First-principles data

CGe₂Si₂Sn (I4̄m2, no. 119) (ε_biax = -0.8% in the (001) plane) was studied in DFT (PBEsol), where its mean in-plane stress, positive in tension equals -0.708 GPa.